First-principles data

Y3Pt2In3 in P-62m, hexagonal / SevenNet-0 (machine-learned potential) / bulk modulus B_0: 77 GPa
Ta3Ir4Al in P4/mmm, tetragonal / MACE-MPA-0 (machine-learned potential) / bulk modulus B_0: 280 GPa